With G₀W₀@r2SCAN + r2SCAN relaxation energies, we obtain for Ar at an interstitial site in ferroelectric orthorhombic hafnium dioxide (remark: the carriers may be the host's own; a lower state may be missing; an unsure finite-size correction; a charge may not be stable; the host's gap may be too narrow; the carriers probably lie mostly on the host's atoms; the guest may have taken a host atom's site; not converged with the cell's size; not checked against measurements) a transition level (4+/3+) above E_v of 0.86 eV.